DFT results

formula	case	functional	remark	pre-reactive complex energy relative to the separated reactants (free molecule and empty glass) [eV]
B/P co-doped amorphous silica (3 B and 2 P per 14 Si, Si28B6P4O75 supercell)	reaction Si-O + HBr → Si-Br + H-O of one molecule with one Si-O bond, attack on Si bonded to 4 O, cleaving one typical 1.62 Å bond to O that bridges 2 Si at 142°	r²SCAN on r²SCAN+rVV10 geometries	not checked against measurements; the glass is a bond-switching model	-0.23
amorphous La2Si2O7	reaction Si-O + HF → Si-F + H-O of one molecule with one Si-O bond, at one 1.61 Å bond picked as typical, with the attacked Si bonded to 4 O, and the leaving O to 1 Si and 3 La at angles of 94°, 96° and 145° to the bond	rev-vdW-DF2 on r²SCAN+rVV10 geometries	not checked against measurements; a learned potential made the glass; other bonds change too; the search is unsure in glasses with a metal	-0.46
amorphous SiO2 containing one OH for every six silicon atoms (simulated as Si36O75H6)	reaction Si-O + CH3OH → Si-OCH3 + H-O of one molecule with one Si-O bond, for cleavage of one 1.63 Å bond selected for a low transition-state energy, where the attacked Si has 4 O neighbors and the departing O has 2 Si neighbors, with an Si–O–Si angle of 138°	PBE0-D3(BJ) on r²SCAN+rVV10 geometries	not checked against measurements; the glass is a bond-switching model	-0.57
hydrogenated amorphous SiC with 42 atomic percent hydrogen (simulated as Si40C44H60)	reaction Si-CH3 + CH3OH → Si-OCH3 + CH4 of one molecule with one Si-CH3 bond, one representative site: d(Si–C) = 1.89 Å, attacked Si neighbors 4 C, leaving C neighbors 3 H + 1 Si, ∠Si–C–X = 111°, 111°, 112° from this bond	r²SCAN on r²SCAN+rVV10 geometries	not checked against measurements; the glass is a bond-switching model	0.89